Calculated properties

Calculations on Na₃AlB₄O₉ (space group P2₁/m) with r²SCAN shifted to the HSE06 gap yield a n(0) of 1.54, a high-frequency relative permittivity of 2.37, a RI at 589 nm of 1.55, a Δn (long-wavelength limit) of 0.041, a Δn at 589 nm of 0.042 and a V_d of 80.

Calculations on Mg₂(BO₃)F (space group R3̄c) with r²SCAN shifted to the HSE06 gap yield a n(0) of 1.39, a high-frequency relative permittivity of 1.92, a RI at 589 nm of 1.39, a Δn (long-wavelength limit) of 0.050, a Δn at 589 nm of 0.052 and a V_d of 71.

With r²SCAN+rVV10 shifted to the HSE06 gap, we obtain for C₅H₄N₄O (space group P2₁/c) a n(0) of 1.87, a high-frequency relative permittivity of 3.48, a RI at 589 nm of 1.93, a Δn (long-wavelength limit) of 0.473, a Δn at 589 nm of 0.541 and a V_d of 18.

Calculations on Li₂ZnSnF₆ (space group R3) with r²SCAN shifted to the HSE06 gap yield a n(0) of 1.68, a high-frequency relative permittivity of 2.84, a RI at 589 nm of 1.72, a Δn (long-wavelength limit) of 0.002, a Δn at 589 nm of 0.007 and a V_d of 28.

With r²SCAN+rVV10 shifted to the HSE06 gap, we obtain for NaAgAl₂Te₄ (space group I4̄) a n(0) of 2.52, a high-frequency relative permittivity of 6.33, a RI at 589 nm of 2.75, a Δn (long-wavelength limit) of 0.059, a Δn at 589 nm of 0.053 and an absorption threshold for vertical transitions at α = 1 μm⁻¹ of 2.65 eV.

With r²SCAN shifted to the HSE06 gap, we obtain for Li₂YReN₄ (space group C2) a n(0) of 2.33, a high-frequency relative permittivity of 5.44, a RI at 589 nm of 2.46, a Δn (long-wavelength limit) of 0.074, a Δn at 589 nm of 0.091 and a V_d of 14.

With r²SCAN+U+rVV10 shifted to the HSE06 gap, we obtain for Cs₂SnVCl₆ (space group Fm3̄m) a n(0) of 1.89, a high-frequency relative permittivity of 3.56, a RI at 589 nm of 1.95, a V_d of 20, an absorption threshold for vertical transitions at α = 1 μm⁻¹ of 3.54 eV and a calculated energy difference ΔE (absorption onset minus band gap) of 0.07 eV.

With r²SCAN shifted to the HSE06 gap, we obtain for Cs₂AgGa₃F₁₂ (space group R3̄m) a n(0) of 1.48, a high-frequency relative permittivity of 2.20, a RI at 589 nm of 1.49, a Δn (long-wavelength limit) of 0.010, a Δn at 589 nm of 0.011 and a V_d of 85.

With r²SCAN+U shifted to the HSE06 gap, we obtain for AgMo3O4(PO4)3 (space group P-1) a n(0) of 1.96, a high-frequency relative permittivity of 3.84, a RI at 589 nm of 2.06, a Δn (long-wavelength limit) of 0.186, a Δn at 589 nm of 0.201 and an absorption threshold for vertical transitions at α = 1 μm⁻¹ of 2.27 eV.

Calculations on CuGaGeS₄ (space group I4̄) with r²SCAN shifted to the HSE06 gap yield a n(0) of 2.56, a high-frequency relative permittivity of 6.55, a RI at 589 nm of 2.76, a Δn (long-wavelength limit) of 0.053, a Δn at 589 nm of 0.083 and a V_d of 8.3.

With r²SCAN+U shifted to the HSE06 gap, we obtain for RbMnScF₆ (space group P312) a n(0) of 1.42, a high-frequency relative permittivity of 2.01, a RI at 589 nm of 1.43, a Δn (long-wavelength limit) of 0.018, a Δn at 589 nm of 0.019 and a V_d of 75.

With r²SCAN+U+rVV10 shifted to the HSE06 gap, we obtain for NaSrMnBr₅ (space group C2/c) a n(0) of 1.71, a high-frequency relative permittivity of 2.93, a RI at 589 nm of 1.74, a Δn (long-wavelength limit) of 0.014, a Δn at 589 nm of 0.016 and a V_d of 32.

Calculations on AgCo(SeO₃)₂ (space group Pna2₁) with r²SCAN+U shifted to the HSE06 gap yield a n(0) of 2.14, a high-frequency relative permittivity of 4.58, a RI at 589 nm of 2.23, a Δn (long-wavelength limit) of 0.075, a Δn at 589 nm of 0.084 and a V_d of 17.

Calculations on KFeS2 (space group C2/c) with r²SCAN shifted to the HSE06 gap yield a n(0) of 2.24, a high-frequency relative permittivity of 5.03, a RI at 589 nm of 2.47, a Δn (long-wavelength limit) of 0.296, a Δn at 589 nm of 0.402 and an absorption threshold for vertical transitions at α = 1 μm⁻¹ of 2.63 eV.

Calculations on Rb4CdF6 (space group R-3c) with r²SCAN shifted to the HSE06 gap yield a n(0) of 1.46, a high-frequency relative permittivity of 2.13, a RI at 589 nm of 1.47, a Δn (long-wavelength limit) of 0.004, a Δn at 589 nm of 0.005 and a V_d of 86.

With r²SCAN shifted to the HSE06 gap, we obtain for Gd3BiO7 (space group P-1) a n(0) of 2.10, a high-frequency relative permittivity of 4.41, a RI at 589 nm of 2.17, a Δn (long-wavelength limit) of 0.063, a Δn at 589 nm of 0.070 and a V_d of 18.

With r²SCAN shifted to the HSE06 gap, we obtain for Bi₇Ta₃O₁₈ (space group P1) a n(0) of 2.32, a high-frequency relative permittivity of 5.39, a RI at 589 nm of 2.41, a Δn (long-wavelength limit) of 0.056, a Δn at 589 nm of 0.060 and a V_d of 21.

Calculations on Cu₄ZrTe₄ (space group I4̄2m) with r²SCAN+rVV10 shifted to the HSE06 gap yield a n(0) of 3.13, a high-frequency relative permittivity of 9.77, a RI at 589 nm of 3.79, a Δn (long-wavelength limit) of 0.041, a Δn at 589 nm of 0.052 and an absorption threshold for vertical transitions at α = 1 μm⁻¹ of 2.21 eV.

Calculations on Rb₂BaOsO₆ (space group R3̄) with r²SCAN shifted to the HSE06 gap yield a n(0) of 2.19, a high-frequency relative permittivity of 4.82, a RI at 589 nm of 2.41, a Δn (long-wavelength limit) of 0.000, a Δn at 589 nm of 0.000 and an absorption threshold for vertical transitions at α = 1 μm⁻¹ of 2.73 eV.

Calculations on Rb2ScGaBr6 (space group R-3) with r²SCAN+rVV10 shifted to the HSE06 gap yield a n(0) of 1.93, a high-frequency relative permittivity of 3.73, a RI at 589 nm of 2.02, a Δn (long-wavelength limit) of 0.034, a Δn at 589 nm of 0.038 and a V_d of 14.

Calculations on C₅H₄CuO₄ (space group P4₁2₁2) with r²SCAN+rVV10 shifted to the HSE06 gap yield a n(0) of 1.70, a high-frequency relative permittivity of 2.90, a RI at 589 nm of 1.73, a Δn (long-wavelength limit) of 0.018, a Δn at 589 nm of 0.019 and a V_d of 39.

Calculations on K4AgBr5 (space group I4) with r²SCAN+rVV10 shifted to the HSE06 gap yield a n(0) of 1.70, a high-frequency relative permittivity of 2.88, a RI at 589 nm of 1.73, a Δn (long-wavelength limit) of 0.006, a Δn at 589 nm of 0.005 and a V_d of 33.

Calculations on C₁₈H₁₂Br₅Fe₂N₆S₆ (space group R3) with r²SCAN+rVV10 shifted to the HSE06 gap yield a n(0) of 1.89, a high-frequency relative permittivity of 3.58, a RI at 589 nm of 1.97, a Δn (long-wavelength limit) of 0.103, a Δn at 589 nm of 0.112 and an absorption threshold for vertical transitions at α = 1 μm⁻¹ of 2.41 eV.

With r²SCAN+rVV10 shifted to the HSE06 gap, we obtain for Tl₂ZrBr₅F (space group I4mm) a n(0) of 2.08, a high-frequency relative permittivity of 4.31, a RI at 589 nm of 2.16, a Δn (long-wavelength limit) of 0.028, a Δn at 589 nm of 0.033 and a V_d of 17.